harmonic transition-state theory on RPBE//rev-vdW-DF2 gives the NbBr5* + Si* -> NbBr4* + SiBr* step on the Si-terminated NbSi2(10-12) slab (remark: further bonds break past the saddle) a log10 of the forward reaction rate per site in s⁻¹ at unit coverages and 200 °C of 7.4, a log10 of the forward reaction rate per site in s⁻¹ at unit coverages and 300 °C of 8.3, a log10 of the forward reaction rate per site in s⁻¹ at unit coverages and 400 °C of 9.0 and a log10(k_rev/s⁻¹) at 300 °C, per site at unit coverages of -0.6.

r2SCAN meta-GGA gives an In atom (bonded to 6 O; to 5 O without the defect; 3.74 Å from the defect) at interstitial H (charge -1; as H on metal; nearest metals Zn at 1.6 Å, In at 1.9 Å, Zn at 2.9 Å, In at 3.1 Å and Ga at 3.2 Å) in amorphous InGaZnO4 (cooled at 270 K/ps) (remark: such values missed their lab check, which had only other elements; a learned potential made the glass; usually not the lowest form at this charge) a ¹¹⁵In quadrupole coupling C_Q (eQV_zz/h) of -286 MHz and a quadrupolar asymmetry parameter ηQ of 0.44.

transition-state theory on ωB97M-V//PBE0-D3(BJ) gives the gas-phase reaction Sn(OMe)4 → SnH(OMe)3 + HCHO (remark: not checked against measurements) a log10(k∞/s⁻¹) at 200 °C of -10.4, a log10(k∞/s⁻¹) at 300 °C of -6.3 and a log10(k∞/s⁻¹) at 400 °C of -3.3.

RPBE predicts that LiIr (#187) (remark: not checked against measurements) has a spin-summed Fermi surface area of 37.3 Å⁻², an average carrier speed at the Fermi level of 7.87 ×10⁵ m/s and an electronic density of states at the Fermi energy, N(EF) of 0.635 states/(eV atom).

harmonic transition-state theory on r2SCAN+rVV10//rev-vdW-DF2 gives the reaction NH3* → NH2* + H* on Cu(111) (remark: the same calculation in rev-vdW-DF2 missed its lab check on barriers) a log10 of the forward rate constant in s⁻¹ at 200 °C of -2.6, a log10 of the forward rate constant in s⁻¹ at 300 °C of 0.0, a log10 of the forward rate constant in s⁻¹ at 400 °C of 1.9, a log10(k_rev/s⁻¹) at 300 °C, per site at unit coverages of 3.3 and a log10 of the reactive sticking coefficient at 300 °C of -8.4.

B2GP-PLYP-D3(BJ)//ωB97X-D3(BJ) predicts that dissociative electron attachment to gas-phase Sb(NH2)2 forming NH2⁻ and Sb(NH2) (remark: not checked against measurements; a ground state's spin is unsure) has a thermochemical reaction threshold ΔE(0 K) of 1.93 eV.

r2SCAN ΔSCF on r2SCAN+rVV10 geometries gives an N atom (in C2H6NSi; bonded to 2 C and Si) of reacted SiH3(NMe2) (split into C2H6NSi (on Ir) and 3 × H (on Ir)) on uncovered (111) face of iridium (at a coverage of 0.98/nm²) (remark: not checked against measurements; other products may be lower) a core-level N 1s binding-energy shift (relative to N bonded to 2 C and Si in gaseous SiH3(NMe2), after adding the adsorbate-free surface's work function) of -0.19 eV, an initial-state part of the N 1s shift (relative to N bonded to 2 C and Si in gaseous SiH3(NMe2), after adding the adsorbate-free surface's work function) of 2.03 eV and a final-state (screening) part of the N 1s shift (relative to N bonded to 2 C and Si in gaseous SiH3(NMe2), after adding the adsorbate-free surface's work function) of -2.22 eV.

r2SCAN+rVV10 gives the reaction O-H* + HfCp(NMe2)3 → O-Hf(C5H5)(NMe2)2* + HNMe2 (HfCp(NMe2)3 = (cyclopentadienyl)tris(dimethylamido)hafnium) at a full inhibitor layer of benzenethiol (bound by PhSH + OH* → C6H5S* + H2O; 4.2 per nm²) on amorphous HfO2 with 6.7 OH per nm² (1.19 nm² cell) (remark: a surface atom is drawn up, over an unknown barrier; an unconfirmed saddle; one patch of a glass that a learned potential made) a Bader atomic charge of the H atom taking part in the reaction, at the transition state of 0.60 e, a Bader atomic charge of the Hf atom taking part in the reaction, at the transition state of 2.41 e and a Bader atomic charge of the N atom taking part in the reaction, at the transition state of -1.21 e.

transition-state theory on rev-vdW-DF2//r2SCAN+rVV10 gives tris(dimethylamino)silane adsorbed on a full inhibitor layer of butanethiol (bound by BuSH → C4H9* + S* + ½ H2; 2.7 per nm²), less one molecule per cell, on clean (110) facet of W (10 Pa gas pressure, 1.48 nm² cell) (remark: not checked against measurements; with estimated vibrations) a lg θeq for molecular adsorption at 250 °C, with no reactions considered of -7.2.

r2SCAN + spin-orbit coupling predicts that Rb2Au3 (#71) (r2SCAN-optimized geometry with lattice parameters a < b < c) has an average carrier speed at the Fermi level of 9.72 ×10⁵ m/s.

r2SCAN meta-GGA predicts that single hydrogen atom at an oxygen vacancy site in amorphous In-Ga-Zn oxide, cation ratio In:Ga:Zn = 4:2:3 (q = -1, d(H–In) = 1.76 Å, d_min(H···O) = 2.73 Å) (remark: a learned potential made the glass; this method's wavenumbers just missed their lab check) has a maximum harmonic vibrational wavenumber of H of 1644 1/cm and a QTAIM charge of H of -0.44 e.

r2SCAN-D4//ωB97X-D3(BJ) predicts that the gas-phase oxidative addition of CH3OH to Ru(CO)4 to form RuH(CH3O)(CO)4 (remark: the same calculation in ωB97M-V missed its lab check on activation energies) has an enthalpic barrier at 298 K from infinitely separated reactants along the singlet reaction path of 51.1 kJ mol⁻¹.

r2SCAN + Boltzmann transport gives niccolite (nickel arsenide) (remark: this method missed its lab check; the lattice has imaginary phonons at 295 K in one or more functionals) an a-axis electron mean free path at 295 K, ρλ/ρph of 6.10 nm, an electron mean free path λ along c at 295 K, from the ρλ product and the phonon-limited resistivity of 5.24 nm, an electron mean free path along [100], weighted by contribution to the current, at 295 K of 6.37 nm and a current-weighted electron MFP along c at 295 K of 6.28 nm.

LAK on r2SCAN geometries predicts that an O atom (bonded to 3 In and 1 Ga; 2.89 Å from the defect) at an O vacancy holding one H (charge +1; as H on metal; the missing O was bonded to 2 In and 2 Ga; nearest metals Ga at 2.0 Å, In at 2.1 Å, Ga at 2.3 Å, In at 2.7 Å and Ga at 3.3 Å) in amorphous In-Ga oxide (In:Ga = 3:1) (remark: such values missed their lab check; a learned potential made the glass) has a ¹⁷O C_Q of -4.02 MHz.

ωB97M-V//r2SCAN+rVV10 gives O2 adsorbed on the clean β-Si3N4(0001) surface (molecular adsorption, coverage 0.67 nm⁻²) (remark: not checked against measurements; the surface is metastable, as it has a lower form; at best metastable, as a reacted form is lower in r2SCAN+rVV10) a ΔE_ads (negative means binding) of -1.24 eV.

HSE06 (partly with r2SCAN force constants) + T-matrix and Boltzmann transport predicts that a boron interstitial defect (B_i) in wurtzite aluminum nitride (#186) (defect charge +1, conc. 1E20 cm-3, w/o free-carrier scattering, directional avg.) (remark: the same calculation in r2SCAN missed its lab check on dopants that give free carriers; the defect's scattering is probably a little low) has a lattice thermal conductivity κL at 200 K of 249 W/(m·K), a lattice thermal conductivity κL at 400 K of 122 W/(m·K) and a lattice thermal conductivity κL at 600 K of 84.5 W/(m·K).